Simulation summary

| Formula | System | Method | Remark | Quadrupole coupling eQVzz/h of ¹⁷O [MHz] | Net spin on the atom (in its Voronoi cell) [electrons] |
|---|---|---|---|---|---|
| ferroelectric orthorhombic hafnium(IV) oxide | nearest-neighbor Ti_Hf–V_O pair, charge -1, spin 1/2, on the O site with 4 Hf at a mean 2.18 Å, about C1 symmetry, nucleus: O with 3 Hf at 2.09 to 2.25 Å and 1 Ti at 2.13 Å, 2.13 Å from the atom with the most spin | r²SCAN on HSE06 geometries | the electron may be partly the host's own | -1.21 | 0.029 |